Computed values

Formula	Case	Theory	Remark	Ionisation energy (face with the higher vacuum level) [eV]	Ionisation energy (face with the lower vacuum level) [eV]	Electron affinity (face with the higher vacuum level) [eV]	Electron affinity (face with the lower vacuum level) [eV]	Calculated band gap (counting any surface states) [eV]
a free-standing (011) film of 8 cation layers cut from non-polar orthorhombic (Pbcn) Hf0.5Zr0.5O2	indexed on a 4.9 × 5.7 × 5.2 Å cell, Hf and Zr in alternate planes, with 2 H2O taken up on each face per 38 Å² cell	one-shot HSE06 on r2SCAN+rVV10 orbitals and geometries	not checked against measurements; it may have no barrier to the lower form; sensitive to the arrangement of H; only metastable; the k-mesh can miss a band edge	7.97	7.85	1.54	1.42	6.43